K4Cu4SeS3 [Imm2] / PBEsol / hole conductivity effective mass (directional harmonic mean) 0.211 m_0 / polycrystalline shear modulus in the Voigt-Reuss-Hill approximation 28.02 GPa / Young's modulus E in the Hill approximation 69.80 GPa / maximum phonon frequency at Γ (simulation cell) 324.8 cm-1 / mixing energy relative to KCuSe and KCuS in the P63/mmc structure 4.356 meV atom⁻¹ / Poisson's ratio (Voigt–Reuss–Hill average) 0.245
Pt9NiMn2 [P-3m1], under biaxial strain of +2.4% in the (0001) plane / HSE06 / magnetic moment 1.07 Bohr magnetons per atom
WTaSe2Te2 [P-6m2] / rVV10 / formation enthalpy -0.28 eV/atom
ZnMn3O4 [P-43m] / LDA (remark: not the ground state) / mean atomic volume 12.4 Å3/atom
Pd5CaSi [P4/mmm] / r²SCAN / ab-plane electron-phonon resistivity at 300 K 7.674 μΩ·cm / c-axis electron-phonon resistivity at 300 K 7.657 μΩ·cm / electron-phonon mass enhancement parameter λ 0.113 / average distance an electron travels between collisions at 300 K 29.33 nm
ZrOTe [P4/nmm] / WC / calculated bandgap 0.60 eV
SnCu2BeSe2S2 [C2] / SevenNet-0 (machine-learned potential) / formation enthalpy -0.47 eV/atom
PbPtO4 [I41md] / r²SCAN / lowest zone-centre optic mode frequency (negative when imaginary) -87.57 cm-1
chalcopyrite MgSiAs2 / r2SCAN+D3(BJ)-ATM / total (electronic + ionic) dielectric constant 10.7
Al3Cd2Sr [P6/mmm] / PET-OMAD-S (machine-learned potential) / lowest zone-centre optic mode frequency (negative when imaginary) 70.33 cm-1
HfZrPtS6 [P3m1], +2.25% biaxial strain in the (0001) plane, other dimensions held / r2SCAN+D3(BJ) / strain energy Es 12.91 meV atom⁻¹ / mean biaxial stress (tension positive) 4.151 GPa
Ag3Si [Pmm2] / PBEsol (remark: without LO-TO splitting) / highest optical phonon frequency at Γ 210 cm-1